1. WC-type NbN (P-6m2), under -0.5% of biaxial strain in the (0001) plane: PBEsol density of states within about 0.4 eV of the Fermi level 0.132 states/eV per atom
2. BiSbSTe2 (No. 160): r²SCAN+D3(BJ) (remark: doubtful: the gap is so narrow that the bands may be inverted) hole mass (harmonic mean over directions) 0.082 m_e